Calculated properties

* CdIn<sub>2</sub>Se<sub>4</sub> [I-42m, tetragonal]: r²SCAN+rVV10 formation energy with respect to competing phases -23 meV per atom
* SnICl [Pnma, orthorhombic]: r²SCAN+rVV10 formation energy with respect to competing phases -18 meV per atom
* K<sub>3</sub>Na<sub>3</sub>(NO<sub>2</sub>)Br<sub>5</sub> [P1, triclinic]: r2SCAN formation energy with respect to competing phases 39 meV per atom
* V<sub>2</sub>O<sub>5</sub> [Pna2<sub>1</sub>, orthorhombic]: r2SCAN formation energy with respect to competing phases 36 meV per atom
* ScZrMoTc3 [R3m]: r2SCAN formation energy with respect to competing phases 25 meV per atom, D(E<sub>F</sub>) 0.84 per eV per atom
* BaZnF<sub>4</sub> [Cmc2<sub>1</sub>, orthorhombic]: r2SCAN formation energy with respect to competing phases 2 meV per atom
* In<sub>2</sub>Sn<sub>17</sub> [P1, triclinic]: r²SCAN+rVV10 formation energy with respect to competing phases 76 meV per atom
* La<sub>2</sub>NI<sub>2</sub>Br [Ibam, orthorhombic]: r2SCAN formation energy with respect to competing phases 8 meV per atom
* ZrTiN [Imma]: r2SCAN formation energy with respect to competing phases 4 meV per atom, D(E<sub>F</sub>) 0.49 per eV per atom
* SnSbSF<sub>3</sub> [P1, triclinic]: r2SCAN formation energy with respect to competing phases 73 meV per atom
* LaPS<sub>4</sub> [Pnnm, orthorhombic]: r²SCAN+rVV10 formation energy with respect to competing phases 27 meV per atom
* TaH [I-4m2, tetragonal]: r2SCAN formation energy with respect to competing phases 12 meV per atom, D(E<sub>F</sub>) 0.20 per eV per atom
* NaNO<sub>3</sub> [Ama2, orthorhombic]: r2SCAN formation energy with respect to competing phases 33 meV per atom
* ThRh<sub>3</sub>B [Pm-3m, cubic]: r2SCAN formation energy with respect to competing phases -30 meV per atom, D(E<sub>F</sub>) 0.08 per eV per atom
* TlBaLaF<sub>6</sub> [P-6, hexagonal]: r2SCAN formation energy with respect to competing phases 0 meV per atom
* MoTeO<sub>6</sub> [R-3, rhombohedral]: r²SCAN+rVV10 formation energy with respect to competing phases 53 meV per atom
* TlIn<sub>2</sub>Bi<sub>2</sub> [P-3m1, trigonal]: r²SCAN+rVV10 formation energy with respect to competing phases 35 meV per atom, D(E<sub>F</sub>) 0.33 per eV per atom
* GaBr [P-3m1, trigonal]: r²SCAN+rVV10 formation energy with respect to competing phases 175 meV per atom, D(E<sub>F</sub>) 0.18 per eV per atom
* Sr2Pt [Fm-3m]: r2SCAN formation energy with respect to competing phases -2 meV per atom, D(E<sub>F</sub>) 0.10 per eV per atom
* Cs3BeIBr4 [I4/mcm]: r²SCAN+rVV10 formation energy with respect to competing phases 20 meV per atom
* Tl8B2Se6BrCl [R3m]: r2SCAN formation energy with respect to competing phases 37 meV per atom
* Rb2KPOS3 [Cm]: r2SCAN formation energy with respect to competing phases 38 meV per atom
* Li<sub>2</sub>Tl<sub>2</sub>SiO<sub>4</sub> [C2, monoclinic]: r2SCAN formation energy with respect to competing phases 92 meV per atom
* PaGeAs [P4/nmm]: r2SCAN formation energy with respect to competing phases 16 meV per atom, D(E<sub>F</sub>) 0.46 per eV per atom